Simulation summary

According to optB88-vdW//r2SCAN+rVV10, the reaction Hf(NO3)4 → Hf(NO3)3* + NO3* at a full inhibitor layer of (dimethylamino)trimethylsilane (bound by SiMe3(NMe2) + H* → SiC3H9* + C2H7N; 2.5 per nm²), less one molecule per cell, on amorphous HfO$_2$ film surface with an areal OH density of 6.7/nm² (A = 1.19 nm² per cell) (remark: not checked against measurements; one patch of a glass that a learned potential made) has a transition-state energy (relative to the separated reactants) of -1.86 eV, an activation barrier (from the adsorbed state) of 0.28 eV, a shift of the transition-state energy by the inhibitor (inhibited less uninhibited surface, each at its best site) of 0.24 eV and a reaction energy (from the separated reactants to the adsorbed products) of -2.14 eV.
According to r2SCAN+rVV10, the reaction O-H* + Mo(NMe2)4 → O-Mo(NMe2)3* + HNMe2 (Mo(NMe2)4 = tetrakis(dimethylamido)molybdenum) at a full inhibitor layer of bis(dimethylamino)dimethylsilane (bound by SiMe2(NMe2)2 + H* → SiC4H12N* + C2H7N; 2.1 per nm²), less one molecule per cell, on amorphous SiO$_2$ film surface with an areal OH density of 4.1/nm² (A = 1.45 nm² per cell) (remark: one patch of a glass that a learned potential made; the reference layer relaxed to a lower form; the slab has a lower form) has a Bader charge of the reacting O atom at the transition state of -1.53 e, a Bader charge of the reacting H atom at the transition state of 0.61 e, a Bader charge of the reacting Mo atom at the transition state of 1.85 e and a Bader charge of the reacting N atom at the transition state of -1.17 e.
According to r2SCAN+rVV10, H2O adsorbed on a full inhibitor layer of 1,3-dimethylimidazol-2-ylidene (bound by IMe → C5H7N2* + ½ H2; 3.8 per nm²) on bare Ru(0001) slab (A = 1.57 nm² per cell) has a change in the cell's dipole moment on adsorption (positive if its positive end points outward) of -0.27 e Å, a change in work function on adsorption of 0.31 eV, a zero-point correction to the adsorption energy of 0.07 eV and a harmonic entropy of adsorption (250 °C, 1 bar) of -127 J/(mol K).
At the rev-vdW-DF2//r2SCAN+rVV10 level, the reaction Si-H* + MoCl5 → Si-Cl* + MoHCl4 on Si(100)-2×1 fully covered by H–Si–Si–NH$_2$ dimers with the same orientation along the row (A = 1.18 nm² per cell) (remark: not checked against measurements) shows a reaction energy (from the separated reactants to the adsorbed products) of -0.80 eV, a reaction energy (from the separated reactants to the separated products) of -0.25 eV and a desorption energy of the gaseous product of 0.55 eV.
According to r2SCAN+rVV10, the reaction Ru(cymene)(chd·H)* + H2 → Ru(chd·H)(H2)* + cymene (with the co-reactant's H-H bond parted) on amorphous Si3N4 with 4.3 NH2 and 4.3 NH per nm², carrying the product of N-H* + Ru(cymene)(chd) → N-Ru(cymene)(chd·H)* (A = 1.16 nm² per cell) (remark: not checked against measurements; a lower path may exist; crowded by its periodic images; its edge-sharing tetrahedra may be unusually reactive; one patch of a glass that a learned potential made; the reference surface relaxed to a lower form; the saddle covers only part of the step; the slab has a lower form; the surface rearranged as it relaxed) has an activation barrier (from the adsorbed state) of 0.80 eV and a transition-state energy (relative to the separated reactants) of 0.69 eV.
At the transition-state theory on rev-vdW-DF2//r2SCAN+rVV10 level, the reaction MoO2Cl2 → MoOCl2* + O* at a full inhibitor layer of aniline (bound by aniline → C6H6N* + ½ H2; 2.7 per nm²) on bare W(110) (1.48 nm² cell, gas at 10 Pa) (remark: not checked against measurements; a higher saddle may lie on the way; from a constrained structure, not a true saddle; other bonds change too; the product can fall back, so it assumes a further step that takes 1 s; with estimated vibrations) shows a log10 of the net rate per site in s⁻¹, ignoring competing reactions (250 °C) of 2.2, a log10 of the net rate per site in s⁻¹, ignoring competing reactions (400 °C) of 1.7 and a log10 of the net rate per site in s⁻¹, ignoring competing reactions (550 °C) of 1.2.
According to transition-state theory on rev-vdW-DF2//r2SCAN+rVV10, the reaction Ru(tmm)(CO)3 → C7H5O3Ru* + H* (by C-H scission, and then H2O leaves to the gas; Ru(tmm)(CO)3 = tricarbonyl(trimethylenemethane)ruthenium) at a full inhibitor layer of (dimethylamino)trimethylsilane (bound by SiMe3(NMe2) + H* → SiC3H9* + C2H7N; 2.8 per nm²), less one molecule per cell, on Co native oxide surface model: wurtzite CoO(0001), 5.7 OH/nm², all bridging (1.40 nm² periodic slab, gas held at 10 Pa) (remark: not checked against measurements; this method nearly closes the oxide's gap; with estimated vibrations) has a Arrhenius activation energy of the reaction from the adsorbed state (250 °C) of 1.06 eV, a log10 of the rate constant of the reaction from the adsorbed state in s⁻¹ (250 °C) of 2.1, a log10 of the reverse rate constant in s⁻¹ (250 °C) of 8.1, a Arrhenius activation energy of desorption of the gaseous product (250 °C) of 0.58 eV, a log10 of the rate constant of desorption of the gaseous product in s⁻¹ (250 °C) of 11.1 and a log10 of the reaction probability per collision (250 °C) of -10.4.
According to optB88-vdW//r2SCAN+rVV10, the reaction O-H* + RuO4 → O-RuO3(OH)* on amorphous Al2O3 with 7.2 OH per nm² (1.11 nm² cell) (remark: r2SCAN+rVV10 missed its lab check on barriers; one patch of a glass that a learned potential made; the slab has a lower form) has a transition-state energy (relative to the separated reactants) of 0.59 eV.